According to G0W0 with spin-orbit coupling, Sb2AsSe2 (C2/m) has a theoretical Eg of 0.36 eV.

According to RPBE, Ru5PtGa6 (Immm) has a hydrogen adsorption energy calculated with the RPBE functional of -0.35 eV.

According to r²SCAN, a P_i center in alpha-PbO2 (Pbcn) has a relaxation volume of one P interstitial of 48.5 Å^3 and a change in total magnetization of the cell upon insertion of one P atom of 0.00 μ_B.

According to r²SCAN, DyGa3 (R-3m) has a D_calc of 8.17 g/cm^3, a ΔE vs. competing phases of 10 meV per atom and a DOS(EF) of 0.27 per eV per atom.

At the r²SCAN level, Zr5Ga3C (P6_3/mcm) shows a bulk modulus B of 119 GPa.

At the r²SCAN level, WBe8Ge4Si3P16 (I-4) shows an atomic volume of 17.3 Å³/atom.

At the r²SCAN level, NbMo2Si6 (I4/mmm) (elements: Mo and Si) shows a lowest E_f(Mo_Si + Si_Mo) of 4.96 eV.

According to DD-r2SCANH with spin-orbit coupling, sillenite Bi12SiO20 has a difference between the lowest direct and fundamental band gaps (E_dir − Eg) in DD-r2SCANH of 0.26 eV.

According to r²SCAN, the (001) Bi7Al8Mo(BO3)16 surface (C2) has a surface formation energy of 0.90 J/m².

At the HSE06 level, Mg4Mo2O9 (C2/c) shows an atomic volume of 10.6 Å³/atom.

At the r²SCAN level, the (20-21) D019 MoRh3 surface shows a surface formation energy of 2.73 J/m².

According to r2SCAN+rVV10, ordered MgTe0.75Se0.25 (P-43m) has a D_calc of 3.70 g/cm^3, a ΔE vs. competing phases of 20 meV per atom and an atomisation energy per atom of 3.30 eV/atom.